First-principles data

* wurtzite AlN with Ca on 8.33% of the cation sites and Hf on 8.33% of the cation sites, (0001) film at +2% biaxial strain, one quasi-random Al40Ca4Hf4N48 cell: r²SCAN+rVV10 (remark: not checked against measurements) low-frequency dielectric constant for E ⊥ c, clamped cell 9.07, static relative permittivity ε$_{r}$ along c at constant strain 11.61
* Zn$_{0.67}$Mg$_{0.33}$O, layered hexagonal, buckling suppressed by constraint, Ti dopant on 2.08% and compensating V$_{cation}$ on 2.08% of cation sites, stress-free, one quasi-random Zn30Mg16TiO48 cell: r²SCAN+rVV10 (remark: not checked against measurements) relative energy with respect to the wurtzite phase 16.0 meV per formula unit